Simulation summary

* gas-phase reaction AlH2Cl → AlCl + H2: r2SCAN+rVV10//PBE0-D3(BJ) (remark: not checked against measurements) ΔH_298K of reaction 81.1 kJ mol⁻¹
* gas-phase reaction HfCl4 + SiF(OSiH3)3 → HfCl3F + SiCl(OSiH3)3, second reactant: a molecular model of a fluoride; surface modeled: silica: ωB97M-V//ωB97X-D3(BJ) (remark: not checked against measurements) 298 K reaction enthalpy 27.2 kJ mol⁻¹, Gibbs free energy change for the reaction at 100 °C and 1 bar 15.7 kJ mol⁻¹, Gibbs free energy change for the reaction at 200 °C and 1 bar 12.9 kJ mol⁻¹, Gibbs free energy change for the reaction at 300 °C and 1 bar 10.2 kJ mol⁻¹, Gibbs free energy change for the reaction at 400 °C and 1 bar 7.4 kJ mol⁻¹
* the gas-phase reaction Ga(NMe2)3 + H2O → Ga(NMe2)2(OH) + HNMe2: CCSD(T)//PBE0-D3(BJ) (remark: not checked against measurements) ΔH_298K for the reaction -20.3 kJ mol⁻¹
* gas-phase reaction SiCl3CH3 → CH3 + SiCl3: rev-vdW-DF2//PBE0-D3(BJ) (remark: not checked against measurements) ΔH_298K of reaction 369.0 kJ mol⁻¹
* gas-phase reaction Ta(OMe)5 + HF → TaF(OMe)4 + MeOH: PBE0-D3(BJ) (remark: not checked against measurements) ΔH_298K for the reaction -43.3 kJ mol⁻¹, entropy change of the reaction at 298 K and 1 bar 24 J/(mol K)
* gas-phase reaction Ru(tmm)(CO)2 + SiH3NHSiH3 → RuH(N(SiH3)2)(tmm)(CO)2, second reactant: a molecular model of an imide bridge; surface modeled: silicon nitride; tmm: trimethylenemethane: PBE0-D3(BJ)//ωB97X-D3(BJ) (remark: not checked against measurements; the pair has a much lower bound form, so the molecule may stay on the site instead; a species has a lower, rearranged form; a species is a high-lying triplet, not what would really form) 298 K reaction enthalpy 152.0 kJ mol⁻¹
* the gas-phase reaction TiCp2Cl2 + NH3 → TiCpCl2(NH2) + CpH: r2SCAN-D4//PBE0-D3(BJ) (remark: not checked against measurements) ΔH_298K for the reaction 30.6 kJ mol⁻¹
* gas-phase reaction ZrCpCl3 → ZrCpCl2 + Cl: ωB97M-V//PBE0-D3(BJ) (remark: not checked against measurements) ΔH_298K of reaction 457.5 kJ mol⁻¹
* gas-phase reaction Si(iPr)4 → SiH(iPr)3 + propene: ωB97M(2)//PBE0-D3(BJ) (remark: not checked against measurements) ΔH_298K for the reaction 104.6 kJ mol⁻¹
* gas-phase ligand exchange Pt(MeCp)(CH3)3 + AlI3 → Pt(MeCp)(CH3)2I + Al(CH3)I2: r2SCAN-D4//ωB97X-D3(BJ) (remark: not checked against measurements) 298 K reaction enthalpy 14.7 kJ mol⁻¹
* gas-phase reaction BiH3 + NH3 → BiH2(NH2) + H2: r2SCAN-D4//PBE0-D3(BJ) (remark: not checked against measurements) ΔH_298K for the reaction 40.8 kJ mol⁻¹
* the gas-phase reaction Hf(CH3)2Cp2 + SiH3NHSiH3 → Hf(N(SiH3)2)(CH3)2Cp + CpH, second reactant: a molecular model of an imide bridge; surface modeled: silicon nitride: PW6B95-D3(BJ)//ωB97X-D3(BJ) (remark: not checked against measurements) 298 K reaction enthalpy 70.1 kJ mol⁻¹
* gas-phase ligand-exchange reaction TiF<sub>4</sub> + Al(C<sub>2</sub>H<sub>5</sub>)<sub>3</sub> → Ti(C<sub>2</sub>H<sub>5</sub>)F<sub>3</sub> + Al(C<sub>2</sub>H<sub>5</sub>)<sub>2</sub>F: PBE0-D3(BJ)//ωB97X-D3(BJ) (remark: not checked against measurements) 298 K reaction enthalpy -20.5 kJ mol⁻¹
* gas-phase reaction SiCl3OH → SiCl3O + H: ωB97M(2)//PBE0-D3(BJ) (remark: not checked against measurements) ΔH_298K of reaction 514.7 kJ mol⁻¹
* gas-phase reaction SiCl3CH3 → SiCl2CH3 + Cl: RPBE//PBE0-D3(BJ) (remark: not checked against measurements) ΔH_298K of reaction 420.6 kJ mol⁻¹
* gas-phase reaction V(NtBu)(OiPr)3 → V(NtBu)H(OiPr)2 + Me2CO: ωB97M-V//PBE0-D3(BJ) (remark: not checked against measurements) ΔH_298K for the reaction 161.3 kJ mol⁻¹, Gibbs energy change on reaction at 298 K and 1 bar 101 kJ mol⁻¹, Gibbs energy change on reaction at 500 K and 1 bar 58 kJ mol⁻¹, Gibbs energy change on reaction at 700 K and 1 bar 16 kJ mol⁻¹
* the gas-phase reaction HF + Si(OH)3(Si(OH)3) → SiH(OH)3 + SiF(OH)3, second reactant: a molecular model of an oxygen vacancy, which is an Si-Si bond; surface modeled: silica: CCSD(T)//ωB97X-D3(BJ) (remark: not checked against measurements) 298 K reaction enthalpy -179.9 kJ mol⁻¹
* gas-phase reaction SiHCl3 + NH3 → SiHCl2(NH2) + HCl: ωB97M-V//PBE0-D3(BJ) ΔH_298K for the reaction 21.8 kJ mol⁻¹, Gibbs energy change on reaction at 298 K and 1 bar 18 kJ mol⁻¹, Gibbs energy change on reaction at 500 K and 1 bar 14 kJ mol⁻¹, Gibbs energy change on reaction at 700 K and 1 bar 10 kJ mol⁻¹
* gas-phase reaction CH2F2 → CHF + HF: ωB97M(2)//PBE0-D3(BJ) (remark: not checked against measurements) ΔH_298K of reaction 332.2 kJ mol⁻¹
* gas-phase reaction AlCl2(O2CH) → AlHCl2 + CO2: PBE0-D3(BJ) (remark: not checked against measurements) ΔH_298K for the reaction 173.7 kJ mol⁻¹, entropy change of the reaction at 298 K and 1 bar 155 J/(mol K)
* gas-phase ligand-exchange reaction WO<sub>2</sub>Cl<sub>2</sub> + AlI<sub>3</sub> → WO<sub>2</sub>ClI + AlClI<sub>2</sub>: PBE0-D3(BJ)//ωB97X-D3(BJ) (remark: not checked against measurements) 298 K reaction enthalpy -3.7 kJ mol⁻¹
* gas-phase reaction SeH(NEt2) → SeH(NHEt) + C2H4: r2SCAN-D4//PBE0-D3(BJ) (remark: not checked against measurements) ΔH_298K for the reaction 86.5 kJ mol⁻¹
* the gas-phase reaction V(NEtMe)4 → V(NHMe)(NEtMe)3 + C2H4: ωB97M(2)//PBE0-D3(BJ) (remark: not checked against measurements) ΔH_298K for the reaction 89.9 kJ mol⁻¹
* gas-phase ligand-exchange reaction WF<sub>6</sub> + Al(C<sub>2</sub>H<sub>5</sub>)<sub>3</sub> → W(C<sub>2</sub>H<sub>5</sub>)F<sub>5</sub> + Al(C<sub>2</sub>H<sub>5</sub>)<sub>2</sub>F: ωB97M-V//ωB97X-D3(BJ) (remark: not checked against measurements) 298 K reaction enthalpy -47.6 kJ mol⁻¹, Gibbs free energy change for the reaction at 100 °C and 1 bar -58.7 kJ mol⁻¹, Gibbs free energy change for the reaction at 200 °C and 1 bar -61.6 kJ mol⁻¹, Gibbs free energy change for the reaction at 300 °C and 1 bar -64.5 kJ mol⁻¹, Gibbs free energy change for the reaction at 400 °C and 1 bar -67.4 kJ mol⁻¹
* gas-phase reaction IrHF4 → IrF3 + HF: CCSD(T)//PBE0-D3(BJ) (remark: not checked against measurements; spin-orbit coupling is treated only roughly; a ground state's spin is unsure; the program warned about an electronic state) ΔH_298K for the reaction 20.6 kJ mol⁻¹
* gas-phase reaction Zn(NMe2)2 + HF → ZnF(NMe2) + HNMe2: ωB97M(2)//PBE0-D3(BJ) (remark: not checked against measurements) ΔH_298K for the reaction -54.6 kJ mol⁻¹
* gas-phase reaction Hf(CH3)2Cp2 → Hf(cyclo[CCHCHCHCH])(CH3)Cp + CH4: r2SCAN+rVV10//PBE0-D3(BJ) (remark: not checked against measurements) ΔH_298K of reaction 221.8 kJ mol⁻¹
* the gas-phase reaction Sn(OEt)4 → Sn(OH)(OEt)3 + C2H4: PBE0-D3(BJ) (remark: not checked against measurements) ΔH_298K for the reaction 69.3 kJ mol⁻¹, entropy change of the reaction at 298 K and 1 bar 175 J/(mol K)
* the gas-phase reaction MoCp2 + SiH3OH → MoH(OSiH3)Cp2, second reactant: a molecular model of a lone silanol, in its smallest model; surface modeled: silica: PBE0-D3(BJ)//ωB97X-D3(BJ) (remark: not checked against measurements) 298 K reaction enthalpy -102.4 kJ mol⁻¹
* gas-phase reaction InCl2(OEt) → InCl2(OH) + C2H4: r2SCAN-D4//PBE0-D3(BJ) (remark: not checked against measurements) ΔH_298K for the reaction 61.5 kJ mol⁻¹
* gas-phase reaction of TiI4 with HN(CH3)2 to form Ti(N(CH3)2)I3 by proton transfer and HI elimination: ωB97M-V//ωB97X-D3(BJ) (remark: this method missed its lab check on transition metals' reaction enthalpies) 298 K reaction enthalpy 10.1 kJ mol⁻¹, Gibbs free energy change for the reaction at 100 °C and 1 bar 9.3 kJ mol⁻¹, Gibbs free energy change for the reaction at 200 °C and 1 bar 9.0 kJ mol⁻¹, Gibbs free energy change for the reaction at 300 °C and 1 bar 8.4 kJ mol⁻¹, Gibbs free energy change for the reaction at 400 °C and 1 bar 7.7 kJ mol⁻¹
* gas-phase conversion of MoO<sub>2</sub>Br<sub>2</sub> to MoO<sub>2</sub>(SiCl<sub>3</sub>)Br via silylation by SiHCl<sub>3</sub> with release of HBr: PW6B95-D3(BJ)//ωB97X-D3(BJ) (remark: not checked against measurements; a species has a lower, rearranged form) 298 K reaction enthalpy 118.9 kJ mol⁻¹